First-principles data

trigonal manganese disulfide (P3̄m1), biaxially strained by +3.6% in the (0001) plane, cell otherwise fixed / HSE06 / density of states N(E) averaged over approximately EF ± 0.2 eV 0.120 states/eV per atom / spin polarisation near the Fermi level 99.97 % / maximum site-projected spin moment 3.560 μ_B; vs measured: unstrained MnS2 (pyrite, Pa-3): ordered moment 5 μB (for Mn)
tetragonal RuFe₂Cr (I4̄m2) / GGA-PBEsol (remark: doubtful) / density of states N(E) averaged over approximately EF ± 0.2 eV 1.013 states/eV per atom / mean carrier speed at the Fermi energy 3.445 10⁵ m/s / spin polarisation near the Fermi level 13.69 % / maximum site-projected spin moment 1.624 μ_B / total energy with respect to the I4/mmm structure 4.31 meV atom⁻¹
orthorhombic Ru₂CuAg₃ (Amm2) / GGA-PBEsol / density of states N(E) averaged over approximately EF ± 0.2 eV 1.172 states/eV per atom / spin polarisation near the Fermi level -16.34 % / maximum site-projected spin moment 0.308 μ_B
hexagonal SnGaPu (P6/mmm) / GGA-PBEsol / density of states N(E) averaged over approximately EF ± 0.2 eV 1.914 states/eV per atom / spin polarisation near the Fermi level 74.33 % / maximum site-projected spin moment 5.323 μ_B
HfNi4Zn2Ge (P4/mmm) / vdW-DF3-opt1 / density of states N(E) averaged over approximately EF ± 0.2 eV 0.561 states/eV per atom
orthorhombic Sn₄CSi₃ (Amm2), under biaxial strain of +1% in the (001) plane / revTPSS / density of states N(E) averaged over approximately EF ± 0.2 eV 0.112 states/eV per atom
tetragonal NbHf₄C₄ (I4/m), biaxially strained by -3% in the (001) plane, cell otherwise fixed / LDA / density of states N(E) averaged over approximately EF ± 0.2 eV 0.447 states/eV per atom
orthorhombic Pt₄Mg₂B (Cmmm), under biaxial strain of -2% in the (001) plane / MS-PBEl / density of states N(E) averaged over approximately EF ± 0.2 eV 0.299 states/eV per atom
rhombohedral VB₃ (R3̄m) / r²SCAN / density of states N(E) averaged over approximately EF ± 0.2 eV 0.152 states/eV per atom
rhombohedral Zr₂Hf₂N₃ (R3m), -0.8% strain applied along the [0001] axis / r²SCAN / density of states N(E) averaged over approximately EF ± 0.2 eV 0.632 states/eV per atom / total energy per atom referenced to zero strain 0.911 meV atom⁻¹ / σ (uniaxial, tension positive) -2.701 GPa
rhombohedral Ge₂C₃ (R3m), 2 GPa / r²SCAN / density of states N(E) averaged over approximately EF ± 0.2 eV 0.133 states/eV per atom
tetragonal Ga₆NiLi (P4/mmm) / LDA (VWN) / density of states N(E) averaged over approximately EF ± 0.2 eV 0.314 states/eV per atom
tetragonal InPt₃ (I4/mmm) / r2SCAN+D3(BJ)-ATM+SOC / density of states N(E) averaged over approximately EF ± 0.2 eV 0.774 states/eV per atom / mean carrier speed at the Fermi energy 3.279 10⁵ m/s
rhombohedral NiMo₂W (R3̄m), using the NbMo₂Ni cell parameters / vdW-DF-cx / density of states N(E) averaged over approximately EF ± 0.2 eV 0.975 states/eV per atom / mean carrier speed at the Fermi energy 4.137 10⁵ m/s
tetragonal Ni₇V (I4/mmm) / GGA-PBEsol / density of states N(E) averaged over approximately EF ± 0.2 eV 1.274 states/eV per atom
orthorhombic GaV₃C (Cmcm), 1.5 GPa / GGA-PBEsol / density of states N(E) averaged over approximately EF ± 0.2 eV 0.611 states/eV per atom
rhombohedral molybdenum disulfide (R3̄m), using the NbS₂ cell parameters / HSE06+D3(BJ) / density of states N(E) averaged over approximately EF ± 0.2 eV 0.291 states/eV per atom / mean carrier speed at the Fermi energy 4.584 10⁵ m/s / Hill shear modulus 38.47 GPa / Young's modulus E in the Hill approximation 85.36 GPa / elastic tensor component C11 155.6 GPa / elastic tensor component C12 -11.00 GPa; vs measured: unstrained MoS2 (phase not stated): Young's modulus 270 GPa (single and few-layer)
trigonal InTe₂ (P3̄m1), biaxially strained by +1% in the (101̄0) plane, cell otherwise fixed / LDA / density of states N(E) averaged over approximately EF ± 0.2 eV 0.545 states/eV per atom / mean carrier speed at the Fermi energy 8.013 10⁵ m/s / total energy per atom referenced to zero strain 2.255 meV atom⁻¹ / average of the two in-plane principal stresses (tension taken as positive) 1.206 GPa
hexagonal Pt₆CrV (P6̄m2) / LDA / density of states N(E) averaged over approximately EF ± 0.2 eV 1.351 states/eV per atom / spin polarisation near the Fermi level 19.40 % / maximum site-projected spin moment 2.434 μ_B
tetragonal Mo₄UC₄ (I4/m) / GGA-PBEsol / density of states N(E) averaged over approximately EF ± 0.2 eV 0.787 states/eV per atom / Hill shear modulus 129.6 GPa / Young's modulus E in the Hill approximation 331.0 GPa / elastic tensor component C11 449.2 GPa / elastic tensor component C12 177.9 GPa / elastic tensor component C13 141.6 GPa
Pt (R-3m), +1% biaxial strain in the (0001) plane / r²SCAN / density of states N(E) averaged over approximately EF ± 0.2 eV 1.814 states/eV per atom / mean carrier speed at the Fermi energy 3.495 10⁵ m/s / total energy per atom referenced to zero strain 4.092 meV atom⁻¹ / average of the two in-plane principal stresses (tension taken as positive) 3.420 GPa
tetragonal Mo₂Ru₂Si₃Ge (P4mm), using the Co₂Mo₂Si₃Ge cell parameters / LDA (remark: doubtful) / density of states N(E) averaged over approximately EF ± 0.2 eV 0.568 states/eV per atom
orthorhombic Au₆TiY (Pmm2) / mBEEF / density of states N(E) averaged over approximately EF ± 0.2 eV 0.471 states/eV per atom
trigonal W₃TiHf₂C₂ (P3m1), biaxially strained by +2.25% in the (0001) plane, cell otherwise fixed / SCAN+rVV10 / density of states N(E) averaged over approximately EF ± 0.2 eV 0.930 states/eV per atom
tetragonal Ag₂CoSc₃ (P4/mmm), biaxially strained by +2.25% in the (001) plane, cell otherwise fixed / MS0 / density of states N(E) averaged over approximately EF ± 0.2 eV 0.630 states/eV per atom / spin polarisation near the Fermi level 10.30 % / maximum site-projected spin moment 1.416 μ_B
tetragonal SnMn₈ (I4/mmm), +1% strain applied along the [001] axis / r²SCAN / density of states N(E) averaged over approximately EF ± 0.2 eV 1.011 states/eV per atom / total energy per atom referenced to zero strain 0.699 meV atom⁻¹ / σ (uniaxial, tension positive) 1.996 GPa
rhombohedral WLaMg₂O₆ (R3) / r²SCAN / density of states N(E) averaged over approximately EF ± 0.2 eV 0.510 states/eV per atom
hexagonal CuSi (P6₃/mmc) / LDA (remark: doubtful) / density of states N(E) averaged over approximately EF ± 0.2 eV 0.374 states/eV per atom
tetragonal Fe₄USi₄ (I4/m), under biaxial strain of +1.2% in the (001) plane / HSE06 (remark: not the ground state) / density of states N(E) averaged over approximately EF ± 0.2 eV 0.226 states/eV per atom / spin polarisation near the Fermi level -16.18 % / maximum site-projected spin moment 2.037 μ_B
cubic AuMo₃ (Pm3̄n) / HSE06 / density of states N(E) averaged over approximately EF ± 0.2 eV 0.533 states/eV per atom / Hill shear modulus 54.31 GPa / Young's modulus E in the Hill approximation 152.7 GPa / elastic tensor component C11 489.6 GPa / elastic tensor component C12 162.0 GPa / elastic tensor component C44 20.14 GPa
cubic Co₃Ti (Fm3̄m) / LDA / density of states N(E) averaged over approximately EF ± 0.2 eV 2.108 states/eV per atom / mean carrier speed at the Fermi energy 1.119 10⁵ m/s / spin polarisation near the Fermi level -81.60 % / maximum site-projected spin moment 1.390 μ_B
monoclinic TiZr₄O₅ (C2/m) / r²SCAN / density of states N(E) averaged over approximately EF ± 0.2 eV 0.232 states/eV per atom